Calculated properties

| Formula | Symmetry | Case | Theory | Electron work function [eV] |
|---|---|---|---|---|
| AgIn5 | Cmmm | (010) surface, 19.6 Å film | PBEsol | 4.1 |
| AuCaIn | Pnma | (100) surface, 14.6 Å thick | LDA | 3.0 |
| Ta3Mo | - | (001) film, about 11 Å thick ({332} on the underlying cubic axes), with W for the outermost Ta | LDA | 4.5 |
| AuGdSn | P6_3mc | (10-10) surface, 4.0 Å thick | r²SCAN | 4.4 |
| Ag3InSn2 | Cmcm | (010) surface, 12.8 Å thick | HSEsol | 4.3 |
| Zr2TaGe2 | P4/mbm | (100) surface, 10.4 Å film | r²SCAN+SOC | 3.8 |
| MoNb2Ti | F-43m | (110) surface, 9.1 Å thick | HSE06 | 4.6 |
| CoGeMo | Pnma | (001) surface, 10.4 Å thick | PBEsol | 4.5 |
| Ag3Al3Cu | I4mm | (110) surface, 6.3 Å thick | r²SCAN+rVV10 | 4.5 |
| CrMnSe4 | - | 2D slab | GAM | 5.4 |
| Ba2LuO6W | Fm-3m | (110) surface, 8.8 Å thick | PBEsol | 3.3 |
| Zr6CN2 | P-31m | (10-10) surface, 9.8 Å film | LDA | 3.3 |